At the vdW-DF-cx level, a (110) film of Ni1 Y2 Zn1 (about 10 Å thick, with lutetium in place of the outermost yttrium) shows a density of states within about 0.2 eV of the Fermi energy of 0.662 states/eV per atom.

According to r²SCAN-L, Nb3 O8 V1 in C2/m has a density of states within about 0.4 eV of the Fermi energy of 0.339 states/eV per atom, a spin polarisation in the vicinity of the Fermi level of 23.28 % and a maximum local spin moment of 2.256 μ_B.